Computed values

the Mn–Zn pair (neutral atoms, isolated) (lowest electronic state found, relative to the separated-atom limit) was studied in scalar-relativistic LDA (remark: not checked against measurements), where its interaction energy (1.2 Å apart) equals 34.81 eV, its interaction energy (1.3 Å apart) equals 22.70 eV, its interaction energy (1.4 Å apart) equals 14.62 eV, its interaction energy (1.5 Å apart) equals 9.506 eV, its interaction energy (1.6 Å apart) equals 6.243 eV and its interaction energy (1.8 Å apart) equals 2.472 eV.

Within scalar-relativistic PBE0, the Ni–Rh pair (neutral atoms, isolated) (lowest electronic state found, relative to the separated-atom limit) (remark: not checked against measurements) is found to have an interaction energy (1.3 Å apart) of 25.61 eV, an interaction energy (1.4 Å apart) of 14.89 eV, an interaction energy (1.5 Å apart) of 8.076 eV, an interaction energy (1.6 Å apart) of 3.799 eV, an interaction energy (1.8 Å apart) of -0.222 eV and an interaction energy (2 Å apart) of -1.435 eV.

Within scalar-relativistic Hartree-Fock, an isolated pair of neutral H and Y atoms (lowest electronic state found, relative to the separate atoms) (remark: not checked against measurements) is found to have an interaction energy (1.2 Å apart) of 3.576 eV, an interaction energy (1.3 Å apart) of 1.632 eV, an interaction energy (1.4 Å apart) of 0.249 eV and an interaction energy (1.5 Å apart) of -0.718 eV.

the I–Au pair (neutral atoms, isolated) (lowest electronic state found, relative to the separated-atom limit) was studied in scalar-relativistic MP2 (remark: not checked against measurements), where its interaction energy (1.6 Å apart) equals 21.93 eV, its interaction energy (1.8 Å apart) equals 6.891 eV, its interaction energy (2 Å apart) equals 0.546 eV, its interaction energy (2.2 Å apart) equals -1.889 eV and its interaction energy (2.4 Å apart) equals -2.558 eV.